## alpha-Ti (space group P63/mmc), dilute Nb solute
DFT (r2SCAN) results
enthalpy of solution of Nb substituting for Ti: 0.37 eV
E_sol(Nb_Ti) at the solubility limit: 0.37 eV
Nb_Ti defect relaxation volume ΔV_rel: 1.2 Å^3